Computed values

DFT (PBEsol) gives V2WTa2 in R-3m a minimum optical phonon frequency ω_min at the Γ point (imaginary modes negative) of 128.6 cm^-1, a phonon-limited basal-plane resistivity at 300 K of 17.03 μΩ-cm, a phonon-limited electrical resistivity ρ_c at 300 K of 16.84 μΩ-cm, an EPC constant λ of 0.772 and an electron mean free path (EMFP) at 300 K of 3.389 nm. rev-vdW-DF2 predicts that Ba4SrTe5 in I4/mmm has a minimum optical phonon frequency ω_min at the Γ point (imaginary modes negative) of 26.49 cm^-1.